| compound | space group | system | functional | remark | result |
|---|---|---|---|---|---|
| Nb(CH₃)₃Cl₂ adsorbate on Si-terminated NbSi₂(101̄2) bearing 7.8 Cl atoms nm⁻² | - | 1.53 nm² of surface per periodic cell | rev-vdW-DF2 | this method missed its lab check on clean surfaces; the surface itself rearranges; an adsorbed state may be short-lived; the layer has a lower arrangement that the search missed; it binds differently on the clean surface | change in adsorption energy relative to the clean surface (positive = weaker binding) 1.24 eV |
| rhombohedral Pb₂ZrTiO₆ (PZT 50/50) | R3m, No. 160 | Au in an interstitial position, optimal growth conditions for doping, Au at 0 eV on a chemical-potential scale where the pure element is 0 | r2SCAN with HSE06 band edges | a lower state may be missing; an unsure finite-size correction; not checked against measurements | defect formation energy at the valence band maximum (q = +5) -2.40 eV |